Calculated properties

Crystal; Case; Method; Remark; Internuclear separation of the bonded O–O pair [angstrom]; Highest harmonic vibrational frequency of the defect atoms (host fixed) [1/cm]; Average partial charge of that oxygen from Bader analysis [e]
O_i in a-InGaZnO₄ (quench rate 270 K/ps); charge 0, as a peroxide ion, with O bonded to Ga at 1.98 Å, Ga at 2.12 Å, and O bonded to In at 2.09 Å, In at 2.22 Å; r2SCAN; a learned potential made the glass; 1.482; 888; -0.71
interstitial O₂ molecule in amorphous In-Ga-Zn oxide (In:Ga:Zn = 2:3:1); charge -2, as a peroxide ion, with O bonded to In at 2.15 Å, Ga at 2.30 Å, and O bonded to Ga at 1.96 Å, Zn at 2.16 Å; r2SCAN; a learned potential made the glass; 1.484; 864; -0.73